First-principles data

With optB88-vdW, we obtain for TiYO3 in R3c (remark: doubtful: it includes the strain energy of another functional's geometry) an energy of mixing from Y2O3 and Ti2O3 in the R-3c structure of 23.99 meV/atom.